Computed values

Task: estimate the r2SCAN+rVV10 result for the reaction Si-O + HCl → Si-Cl + H-O of one molecule with one Si-O bond in borophosphosilicate glass with a 3:2:14 molar ratio of boron to phosphorus to silicon (model composition Si₂₈B₆P₄O₇₅) (for one representative 1.6 Å Si–O bond, attacked Si coordinated by 4 O, leaving O by 2 Si, Si–O–Si angle 138°) (remark: this method missed its lab check on reaction energies; the glass is a bond-switching model; the attacked bond doesn't fully break).
Answer: reaction energy (from the free gas and the empty glass, negative if favourable) 1.21 eV

Task: estimate the r2SCAN+rVV10//rev-vdW-DF2 result for the reaction SiH3CH3* → CH3* + SiH3* on Si-terminated PtSi(011) (axes b < a < c) precovered with 5.1 F per nm² (in-plane cell area 1.58 nm²) (remark: not checked against measurements; it may split as it lands; the surface itself rearranges; the layer rearranges into a higher form than its reference, and a lower one may exist).
Answer: reaction energy (each species adsorbed separately) 0.04 eV

Q: What does RPBE//r2SCAN+rVV10 give for the reaction O-InMe2* + H → O-InMe* + CH4 (ligand's removal by a hydrogen atom; following O-H* + InMe3 → O-InMe2* + CH4; the grafted In is bonded to one O and one OH of the surface) on α-cristobalite SiO₂(101) surface with 4.9 single silanol groups/nm² (in-plane supercell area of 1.63 nm²) (remark: not checked against measurements)?
A: The reaction energy (from the separated reactants to the separated products) is -2.18 eV, the reaction energy (from the separated reactants to the adsorbed products, before desorption) is -2.04 eV and the desorption energy of the gaseous product is -0.14 eV.

Q: What does rev-vdW-DF2 give for the splitting of surface-bound PF into adsorbed fluorine and phosphorus atoms on Pt(111) (remark: not checked against measurements)?
A: The reaction energy (each species adsorbed separately) is 1.18 eV.

Q: What does optB88-vdW//rev-vdW-DF2 give for MoF₅_ads + H_ads → MoF₄_ads + HF_ads on mixed Mo/Si-terminated tetragonal MoSi₂(110) (remark: this method puts whole depositions too far uphill)?
A: The reaction energy (each species adsorbed separately) is 0.37 eV.

Task: estimate the optB88-vdW//rev-vdW-DF2 result for the reaction CH3C(CH3)NCCH2* → CH3CCH3* + CH2CN* on Ni/Si-terminated NiSi(010) (axes b < a < c) (remark: not checked against measurements).
Answer: reaction energy (each species adsorbed separately) -0.22 eV

Task: estimate the rev-vdW-DF2 result for the reaction SiH3Cl* → SiH2Cl* + H* on Si-terminated Mo3Si(110) precovered with 5.9 I per nm² (1.35 nm² cell) (remark: not checked against measurements).
Answer: reaction energy (each species adsorbed separately) 0.55 eV

Task: estimate the r2SCAN+rVV10//rev-vdW-DF2 result for the reaction SiH4* + Cl* → SiH3* + HCl* on Ru/Si-terminated CsCl-type RuSi(110) precovered with 7.2 Cl per nm² (in-plane cell area 0.97 nm²) (remark: not checked against measurements; the surface itself rearranges; the layer rearranges into a higher form than its reference, and a lower one may exist; an adsorbed state may be short-lived).
Answer: reaction energy (each species adsorbed separately) 0.09 eV

Task: estimate the HSE06-D3(BJ)//r2SCAN+rVV10 result for the etch step (*C)SiF3 + HF(g) → *CH + SiF4(g) (HF breaking the last Si-C back bond; once the site has reacted with 2 HF) on 4H-SiC(0001) surface with each topmost Si atom terminated by one H atom (simulation cell of 0.98 nm²) (remark: not checked against measurements; may include the relief of strain in an etched pit; on the hexagonally stacked one of this polytype's two terraces; other bonds change too).
Answer: reaction energy (from the separated reactants to the separated products) -2.88 eV, reaction energy (from the separated reactants to the adsorbed products, before desorption) -3.25 eV and desorption energy of the gaseous product 0.36 eV

Task: estimate the r2SCAN+rVV10 result for the etch step (*Si)2(*SiCl)SiCl + Cl(g) → (*Si)2SiCl2 + *SiCl• (Cl• breaking the Si-Si dimer bond; biaxially strained by +2%) on Si(100) 2×1 with both atoms of every dimer bearing one Cl (surface area of 1.23 nm² per cell) (remark: not checked against measurements; the product isn't quite the equation's; without the halogen atom's spin-orbit coupling).
Answer: reaction energy (from the separated reactants to the product, at the best site found) -1.89 eV

Task: estimate the rev-vdW-DF2 result for the reaction Al(N(CH3)2)(acac)* → Al(N(CH3)2)* + acac* on Al-terminated NiAl(100) (acac: acetylacetonate) (remark: this method puts whole depositions too far uphill).
Answer: reaction energy (each species adsorbed separately) -0.02 eV

Q: What does r2SCAN+rVV10//rev-vdW-DF2 give for the reaction Ir(CH2CH)(acac)* → Ir(acac)* + CH2CH* on Ir(100) (acac: acetylacetonate) (remark: this method puts whole depositions too far uphill)?
A: The reaction energy (each species adsorbed separately) is -0.29 eV.

Task: estimate the rev-vdW-DF2 on r2SCAN+rVV10 geometries result for the reaction Si-O + HCl → Si-Cl + H-O of one molecule with one Si-O bond in amorphous Hf2Si2O5N2 (at one 1.7 Å bond picked as typical, with the attacked Si bonded to 3 O and 1 N, and the leaving O to 2 Si and 1 Hf at angles of 121° and 127° to the bond) (remark: the same calculation in r2SCAN+rVV10 missed its lab check on reaction energies; a learned potential made the glass; other bonds change too; the search is unsure in glasses with a metal; the molecule splits at another bond first).
Answer: reaction energy (from the free gas and the empty glass, negative if favourable) 2.75 eV

Task: estimate the rev-vdW-DF2 result for the reaction tmm* → CH2C(CH)CH2* + H* on Al/Cu-terminated η2-CuAl(001) (axes b < c < a) (tmm: trimethylenemethane) (remark: not checked against measurements).
Answer: reaction energy (each species adsorbed separately) 0.92 eV

Q: What does optB88-vdW//rev-vdW-DF2 give for the reaction CoCl₂* → CoCl* + Cl* on Si-terminated CoSi₂(111) precovered with 3.6 N(CH₃)₂ per nm² (in-plane cell area 1.12 nm²) (remark: this method puts whole depositions too far uphill)?
A: The reaction energy (each species adsorbed separately) is -0.66 eV.

Task: estimate the r2SCAN+rVV10//rev-vdW-DF2 result for CH₃C(C)CH₃(ads) → CH₃C(C)CH₂(ads) + H(ads) on Al-terminated D023-ZrAl₃(110) (remark: not checked against measurements).
Answer: reaction energy (each species adsorbed separately) 0.21 eV